First-principles data

free-standing HfO$_{2}$ slab (parent phase: polar orthorhombic Pca21, orientation: (100), cation layers: 6), polar axis c, in-plane lattice relaxed, with areas as cut, bare
functional: HSE06 on r2SCAN+rVV10 geometries
remark: not checked against measurements
parent bulk phase energy with the monoclinic (P21/c) bulk set to zero: 72.4 meV per cation

a free-standing (011) film of 8 cation layers cut from polar orthorhombic (Pca21) ZrO2, polar axis c, with 3 × (O added as a peroxide) on each face per 38 Å² cell
functional: r2SCAN+rVV10
remark: not checked against measurements
parent bulk phase energy with the monoclinic (P21/c) bulk set to zero: 34.8 meV per cation
electron potential energy in vacuum outside the positive polar surface minus that outside the negative one: -0.82 eV

a free-standing (110) film of 4 cation layers cut from tetragonal (P42/nmc) Hf0.5Zr0.5O2, indexed on a 3.6 × 3.6 × 5.2 Å cell, Hf and Zr in alternate planes, in-plane lattice relaxed, with areas as cut, bare, held to its symmetry
functional: LDA on r2SCAN+rVV10 geometries
remark: not checked against measurements
parent bulk phase energy with the monoclinic (P21/c) bulk set to zero: 84.7 meV per cation